* RuO4 adsorbed on Si(110), with one H on each top Si atom, coverage 0.80 per nm², intact: HSE06-D3//r²SCAN+rVV10 (remark: not checked against measurements; at best metastable, as a reacted form is lower in r2SCAN+rVV10; a bond of the surface opens) adsorption energy (negative if bound) -3.48 eV
* amorphous Si3N4 surface terminated with 4.3 NH2 and 4.3 NH groups per nm², band of the symmetric N-H stretch of hydrogen-bonded NH2 bonded to Si (one mode per cell) at the reacting site after the step N-H* + SiMe3(NMe2) → N-SiMe3* + HNMe2, A_cell = 1.2 nm²: r²SCAN+rVV10 (remark: such values missed their lab check in r2SCAN+rVV10; one small patch, and a learned potential made the glass; the product may have lower forms) harmonic wavenumber 3448 cm-1, harmonic wavenumber with D in place of H 2496 cm-1
* wurtzite Al0.86B0.14N(0001) film sandwiched between two Al(111) electrodes under short-circuit boundary conditions, single-domain film of 8 cation layers, minority cations ordered in zigzag chains, sharp interfaces, fcc Al electrodes strained to the film lattice: r²SCAN+rVV10 (remark: the same calculation in HSE06 missed its lab check; the electrode is strained by up to 5.2%; an electrode reconstructed) electron barrier (interface that the polarization points away from) 2.68 eV, electron barrier (interface that the polarization points toward) 2.72 eV, hole barrier (interface that the polarization points away from) 2.46 eV, hole barrier (interface that the polarization points toward) 2.43 eV
* zinc-blende GaSb (F-43m), gallium-site titanium, total magnetic moment 1 μB for q = 0 and 2 μB for q = -1: r2SCAN (remark: this method missed its lab check) transition level above valence band (0/-1) 0.39 eV, transition level below conduction band (0/-1) 0.03 eV